Calculated properties

| compound | space group | functional | volume per atom [Å³ per atom] |
|---|---|---|---|
| Pd5 Ru1 | C2/m, No. 12 | MACE-MPA-0 (machine-learned potential) | 15.1 |